Computed values

At the r2SCAN level, amorphous Ta₅₀C₂₅N₂₅ with one added P atom (geometry-optimized from the largest cavities, site average) (remark: not checked against measurements; a learned potential made the glass; the glass settled further at some sites) shows a solution energy (against bulk P) of 0.39 eV. According to HSE06 on r²SCAN+rVV10 geometries, Zn,W-codoped polar orthorhombic Hf₀.₅Zr₀.₅O₂ (Pca2₁) with 3.12% Zn and 3.12% W on the cation sites (fully relaxed, one Hf₁₅Zr₁₅ZnWO₆₄ SQS, lowest unconstrained polarization switching pathway found for 32 f.u.) (remark: not checked against measurements) has a switching barrier of 35.8 meV per formula unit. At the r²SCAN+rVV10 level, the reaction N2H4 → NHNH2* + H* (dissociative adsorption) on uncovered monoclinic WO₃(001) (1.08 nm² supercell) (remark: charge probably enters the slab's conduction band, so it's sensitive to the k-mesh and method) shows a zero-point correction to the activation barrier (from the adsorbed state) of -0.19 eV, a zero-point correction to the transition-state energy (relative to the separated reactants) of -0.08 eV and a zero-point correction to the reaction energy (from the separated reactants to the product) of -0.01 eV. According to rev-vdW-DF2 on r²SCAN+rVV10 geometries, one CO2 molecule in non-crystalline GeS₂ (bottleneck of one cell, d(center–nearest atom) = 1.87 Å in the unperturbed host, guest–host d_min = 2.87 Å for O···S) (remark: not checked against measurements; a learned potential made the glass) has a barrier to permeation (highest point of the easiest path through the glass, relative to the free gas) of 0.49 eV. According to PBEsol (partly with r²SCAN force constants) + T-matrix and Boltzmann transport, In-site Ta in wurtzite indium mononitride (q = +2, n_def = 1 × 10²⁰ cm⁻³, no scattering by free carriers) (remark: the same calculation in r2SCAN missed its lab check on dopants that give free carriers; the defect's scattering is probably a little low; from a small supercell, whose images affect the defect strongly; the host's gap nearly or wholly closes in this functional) has a mean phonon-defect scattering rate (0.5 THz) of 0.016 ns⁻¹, a mean phonon-defect scattering rate (1 THz) of 0.27 ns⁻¹, a mean phonon-defect scattering rate (1.5 THz) of 1.5 ns⁻¹, a mean phonon-defect scattering rate (2 THz) of 5.6 ns⁻¹, a mean phonon-defect scattering rate (3 THz) of 21 ns⁻¹ and a mean phonon-defect scattering rate (4 THz) of 23 ns⁻¹. At the r2SCAN level, Ar diffusing interstitially in TiSi₂ (titanium disilicide) (space group Fddd, #70) (ground state Ar on a Si site with the Si atom pushed out, a < b < c, highest saddle for diffusion in the (010) plane, Ar coordinated by 4 Ti and 6 Si, host Si off lattice sites) shows a shortest Ar-Ti distance of 2.46 Å, a shortest Ar-Si distance of 2.63 Å and a distance of Ar from the nearest ideal Si site (a vacated one) of 0.64 Å. At the LAK with a full core hole on r²SCAN geometries level, an O atom (neighbours In at 2.12 Å (which has 6 O), In at 2.17 Å (6 O), In at 2.20 Å (5 O), In at 2.24 Å (7 O)) in amorphous In-Ga mixed oxide with a molar In-to-Ga ratio of 3:1 (pristine structure from quench run 6, 1 eV line broadening, absolute energy scale set by the measured peak of ZnO) (remark: such values missed their lab check; a learned potential made the glass) shows an onset of the O K-edge absorption (where the cross-section reaches 0.25 Mb) of 531.87 eV, a centroid of the O K-edge absorption (over 528 to 548 eV) of 538.34 eV, a peak energy of the O K-edge absorption (1st of 3 peaks) of 533.7 eV, a peak energy of the O K-edge absorption (2nd of 3 peaks) of 538.2 eV and a peak energy of the O K-edge absorption (3rd of 3 peaks) of 540.0 eV. According to TASK on r²SCAN+rVV10 geometries, the short-circuited Mo(110)/Pca2_1-Hf₀.₅Zr₀.₅O₂(001)/Mo(110) heterostructure (8 cation planes thick, ordered alloy, bcc Mo strained to fit the film, abrupt single-domain model, polarization counted from cubic fluorite, with Mo in place of all the outermost cations and 1 O added for each outermost cation at its top interface, polarized away from the top interface) (remark: the same calculation in HSE06 missed its lab check; sensitive to spin; the film became distorted at an interface) has an electron barrier (interface that the polarization points away from) of 3.20 eV, an electron barrier (interface that the polarization points toward) of 1.73 eV, a hole barrier (interface that the polarization points away from) of 2.16 eV and a hole barrier (interface that the polarization points toward) of 3.62 eV.